{"compound": "La5CuIn4", "space_group": "P4/mmm", "method": "r2SCAN", "calculated band gap [eV]": 0.00}
{"compound": "K₃GaSb₂", "space_group": "Ibam", "method": "HSE06", "calculated band gap [eV]": 1.26}
{"compound": "C12H19N3O2", "space_group": "P-1", "method": "HSE06", "calculated band gap [eV]": 5.29}
{"compound": "Na₃LiNiTeO₆", "space_group": "C2", "method": "HSE06", "calculated band gap [eV]": 4.05}
{"compound": "CdAsCl", "space_group": "P21/m", "method": "HSE06", "calculated band gap [eV]": 0.73}
{"compound": "Li₄NiRhO₆", "space_group": "C2", "method": "HSE06", "calculated band gap [eV]": 1.31}
{"compound": "La₃BiTe₂", "space_group": "Immm", "method": "r2SCAN+rVV10", "calculated band gap [eV]": 0.00}
{"compound": "FrAmCl₆", "space_group": "R3̄m", "method": "HSE06", "calculated band gap [eV]": 1.38}
{"compound": "MgCo₃O₆", "space_group": "C2", "method": "HSE06", "calculated band gap [eV]": 2.63}
{"compound": "TlAg2AsCl6", "space_group": "R3", "method": "HSE06", "calculated band gap [eV]": 3.68}
{"compound": "KCaBr3", "space_group": "Cmcm", "method": "HSE06", "calculated band gap [eV]": 5.79}
{"compound": "Cr₇Se₈", "space_group": "C2/m", "method": "HSE06", "calculated band gap [eV]": 0.00}
{"compound": "Rb2Pd3ThS6", "space_group": "Fmmm", "method": "r2SCAN+rVV10", "calculated band gap [eV]": 1.38}
{"compound": "MgCdSe₂", "space_group": "R3m", "method": "HSE06", "calculated band gap [eV]": 2.31}
{"compound": "Ni₂Co₂Te₅", "space_group": "P1̄", "method": "HSE06", "calculated band gap [eV]": 0.00}
{"compound": "C₁₀H₁₂MnN₂O₈S₂", "space_group": "P2₁/c", "method": "HSE06", "calculated band gap [eV]": 3.81}
{"compound": "NaOsOCl₄", "space_group": "C2/m", "method": "HSE06", "calculated band gap [eV]": 1.47}
{"compound": "Ba2AgBiO6", "space_group": "Fm-3m", "method": "HSE06", "calculated band gap [eV]": 0.00}
{"compound": "KSr2OsO5", "space_group": "Immm", "method": "HSE06", "calculated band gap [eV]": 2.60}
{"compound": "NaCoNbSe3", "space_group": "P21/m", "method": "r2SCAN", "calculated band gap [eV]": 0.12}
{"compound": "SrCaMgBr₆", "space_group": "P3̄1c", "method": "HSE06", "calculated band gap [eV]": 5.55}
{"compound": "Ba₃Al₂Ge₄", "space_group": "C2/m", "method": "r2SCAN", "calculated band gap [eV]": 0.00}
{"compound": "C₁₄H₁₁CdClN₄S", "space_group": "P1̄", "method": "HSE06", "calculated band gap [eV]": 2.97}
{"compound": "K₂U₂ZrS₆", "space_group": "C2/m", "method": "r2SCAN+rVV10", "calculated band gap [eV]": 0.00}